Simulation summary

| Crystal | Case | Theory | Remark | (+2/+1) charge transition level above the VBM of amorphous HfO2 [eV] | (+2/+1) charge transition level below the CBM of amorphous HfO2 [eV] | (+2/+1) charge transition level above the VBM of amorphous SiO2 [eV] | (+2/+1) charge transition level below the CBM of amorphous SiO2 [eV] |
|---|---|---|---|---|---|---|---|
| regular O atom (as a self-trapping site) near the interface of amorphous HfO2 on amorphous SiO2 | 4.6 Å into the amorphous HfO2 from interface 2, at a site bonded to 2 Hf | DFT-HSE06 | one site in one model; a metastable level; the defect moves or rebonds away from this site; not converged with the cell's size; this method missed its lab check | 1.33 | 4.22 | 1.87 | 5.60 |